Computed values

the surface reaction CH3OH* → CH3O* + H* over Rh(111) in the presence of 1.3 adsorbed acac groups per nm² (1.57 nm² cell, acac: acetylacetonate) was studied in harmonic transition-state theory on RPBE//rev-vdW-DF2, where its log10 of the forward rate constant in s⁻¹ at 200 °C equals 4.9, its log10 of the forward rate constant in s⁻¹ at 300 °C equals 6.3, its log10 of the forward rate constant in s⁻¹ at 400 °C equals 7.4 and its log10(k_rev/s⁻¹) at 300 °C, per site at unit coverages equals 7.7.